Simulation summary

Task: estimate the HSE06 on r2SCAN geometries result for magnesium-doped AlSb (F-43m) with a dopant concentration of 5.4×10²⁰ atoms/cm³ (3.12% of the aluminum replaced) (periodic dopant array, charge state q = 0, cell fixed to the undoped r2SCAN+rVV10 lattice, no SOC) (remark: this method missed its lab check).
Answer: rigid-band m*<sub>opt</sub> of the dopant-free host at matched hole concentration 0.413 m_e and unscreened plasma energy E<sub>p</sub> for an equal density of holes in the frozen band structure of the undoped crystal 1.34 eV

Task: estimate the TASK on r2SCAN geometries result for Tl-doped Si<sub>3</sub>Ge (P-4m2, 1.5×10²¹ cm⁻³, 4.17% of Si sites substituted) (ordered alloy host, neutral dopants in a periodic supercell, site with 2 Si and 2 Ge neighbors, lattice fixed at undoped r2SCAN values, C<sub>2v</sub> site, without spin-orbit coupling) (remark: the same calculation in HSE06 missed its lab check; another form is close in energy, and other methods may prefer it).
Answer: rigid-band m*<sub>opt</sub> of the dopant-free host at matched hole concentration 0.344 m_e and unscreened plasma energy E<sub>p</sub> for an equal density of holes in the frozen band structure of the undoped crystal 2.46 eV

Q: What does HSE06 on r2SCAN+rVV10 geometries give for 2H-WS2 (P63/mmc) with Cl on 6.25% of the S sites (2.3×10²¹ cm⁻³) (bulk layered crystal, periodic array of neutral dopants, at the undoped r2SCAN+rVV10 lattice, site symmetry 3m, no spin-orbit coupling) (remark: this method missed its lab check; another form is close in energy, and other methods may prefer it; the sampled k-points may miss some valleys)?
A: The Drude effective mass of the pure host with as many conduction electrons on a homogeneous positive background is 0.582 m_e and the Drude plasma frequency of the pristine host with the same electron concentration and a uniform compensating background is 2.33 eV.

Task: estimate the LAK on r2SCAN geometries result for silicon-doped GaP (F-43m) with a dopant concentration of 7.7×10²⁰ atoms/cm³ (3.12% of the gallium replaced) (periodic neutral impurities, r2SCAN lattice of the undoped host, spin-orbit coupling neglected) (remark: the same calculation in HSE06 missed its lab check; the sampled k-points may miss some valleys).
Answer: Drude effective mass of the pure host with as many conduction electrons on a homogeneous positive background 0.443 m_e and Drude plasma frequency of the pristine host with the same electron concentration and a uniform compensating background 1.55 eV

Q: What does TASK on r2SCAN geometries give for S-substituted 3C-SiC (F-43m, 1.56% of the Si sublattice, dopant concentration 7.6×10²⁰ cm⁻³) (periodic doping, neutral charge state, lattice vectors held at pristine r2SCAN values, -43m symmetry at the dopant, SOC off) (remark: the same calculation in HSE06 missed its lab check; another form is close in energy, and other methods may prefer it)?
A: The Drude effective mass of the dopant-free host with as many conduction electrons, modelled with rigid bands is 0.348 m_e and the unscreened plasma frequency ħω_p (rigid-band model of the undoped host, same electron density) is 2.45 eV.

Q: What does LAK on r2SCAN geometries give for InAlP2 (P-4m2) with Se on 3.12% of the P sites (6.8×10²⁰ cm⁻³) (ordered alloy, periodic array of neutral dopants, at the undoped r2SCAN lattice, no spin-orbit coupling) (remark: the same calculation in HSE06 missed its lab check)?
A: The Drude effective mass of the dopant-free host with as many conduction electrons, modelled with rigid bands is 0.462 m_e and the unscreened plasma frequency ħω_p (rigid-band model of the undoped host, same electron density) is 1.43 eV.